Calculations on a 2D slab of Sn$_{2}$InSbSe$_{5}$ (Cmc2$_{1}$) (2L) with rVV10 yield an average distance from each atom to its closest neighbor of 2.696 angstrom, a z$_{max}$ − z$_{min}$ of the atomic positions of 22.95 angstrom and a mean interlayer distance of 9.521 angstrom. With WC, we obtain for NaHf2VF11 (C2/m) a maximum spin magnetic moment on a single atom of 2.742 μ_B. Calculations on v_Al^{0} (site 4 of 4) in InGaAl4P6 (#156) (48-atom cell, from the pure elements) with DFT (PBEsol) yield a formation enthalpy of 4.7 eV. Calculations on magnesium on the tantalum site in C15 TaV$_{2}$ (1 out of 8) with DFT (r2SCAN) yield an a of 7.130 angstrom, a ⟨d$_{NN}$⟩ (dopant site, 16-fold coordination) of 3.055 angstrom and an atomic volume change ΔΩ/Ω$_{0}$ of 1.204 %. With r²SCAN+SOC, we obtain for a neutral missing titanium atom in Ti$_{3}$AuC (titanium gold carbide) (Pm$\bar{3}$m) (40 atoms per supercell, pure elements as reference) (remark: doubtful) a formation enthalpy of 3.7 eV. Calculations on ordered MoTa$_{0.5}$Nb$_{0.5}$As$_{3}$ (Cm) with MACE-MPA-0 (machine-learned potential) yield a bulk modulus K of 124 GPa. With hybrid DFT (HSE06), we obtain for the (10-11) surface of CsSrBr3 (R-3) (13.4 Å film) an E$_{vac}$ − E$_{CBM}$ of 1.6 eV. With hybrid DFT (HSE06), we obtain for the (110) surface plane of Sr-Mg-Zn compound Sr$_{4}$Mg$_{3}$Zn$_{2}$ (C2/m) (d$_{slab}$ = 17.0 Å) a computed band gap of 0.0 eV. With DFT (r2SCAN), we obtain for Ta2Rh2GaAl (Amm2) an a of 5.290 angstrom, a b lattice parameter of 4.449 angstrom, a lattice parameter c of 7.705 angstrom, a theoretical density of 12.17 g/cc, an average distance from each atom to its closest neighbor of 2.592 angstrom and an average nearest-neighbor distance around Rh (CN = 11) of 2.757 angstrom. With DFT (r2SCAN), we obtain for the (001) InRhO$_{3}$ perovskite surface (d$_{slab}$ = 10.5 Å) an E$_{vac}$ − E$_{CBM}$ of 4.3 eV. With rVV10, we obtain for arsenic on the selenium site in Nb$_{3}$WSeTe$_{7}$ (Cm) (1 out of 4) (remark: doubtful: the cells may differ in a second way, such as a distortion that only some of them made, so their differences needn't come from the stated change) an energy of substitution of 0.9 eV. Calculations on the (010) surface plane of Y-Co-Sn compound Y$_{3}$Co$_{2}$Sn$_{3}$ (C2/m) (d$_{slab}$ = 6.5 Å) with AM05 (remark: doubtful: it includes the strain energy of another functional's geometry) yield an E$_{surf}$ of 1.6 J/m^2.